[DFT (LDA)] SnCdSeTe (space group R3m): compression modulus = 59 GPa
[DFT-PBEsol] monoclinic GeC3O8 (space group #5): compression modulus = 91 GPa
[DFT-r2SCAN] fcc Pd: compression modulus = 184 GPa [experiment: bulk modulus = 180.8 GPa (fcc)]
[DFT-PBE] rhombohedral BiIn2GaO6 (space group #146): compression modulus = 130 GPa
[DFT-PBE] γ-TiAl (space group #123): compression modulus = 115 GPa [experiment: TiAl (γ, P4/mmm): bulk modulus = 111 GPa]
[SevenNet-0 (machine-learned potential)] monoclinic Ti3SiSe8 (space group #12): compression modulus = 39 GPa
[SevenNet-l3i5+D3(BJ) (machine-learned potential)] Cd5HgZn2Se8 (space group P3m1): compression modulus = 51 GPa
[DFT-PBEsol] rhombohedral La2PbZrO6 (space group #148): compression modulus = 95 GPa